Simulation summary

## KTiSe2 (R3m), -3% biaxial strain in the (0001) plane
DFT (LDA) results
magnetic moment per atom: 0.00 μB per atom